Computed values

In-site Sn with added H close to the a-HfO2/a-In2O3 interface (z = 0.3 Å into amorphous In2O3, with z = 0 at interface 1) was studied in HSE (remark: one site in one model; its depth differs with its charge; not checked against measurements), where its H binding energy relative to interstitial H 4.9 Å into a-In2O3, positive if bound, EF at the VBM of a-In2O3 equals -0.47 eV, its H dissociation energy to interstitial H 4.9 Å into a-In2O3, EF at mid-gap of a-In2O3 equals -0.47 eV and its H binding energy relative to interstitial H 4.9 Å into a-In2O3, positive if bound, EF at the CBM of a-In2O3 equals -0.47 eV.